crystal	symmetry	theory	remark	relative energy E_rel (reference: I4/mcm structure) [meV per atom]
InAlS2	Pnma	PET-OMAD-S (machine-learned potential)	doubtful: it includes the strain energy of another functional's geometry	110.0